- Ba1 F4 Ni1 in #36: r2SCAN+D4 (remark: in its own antiferromagnetic order) net moment 0.00 μB per atom
- hcp Cd in #194: optB88-vdW bulk modulus 43 GPa [experiment: bulk modulus 46.7 GPa (300 K)]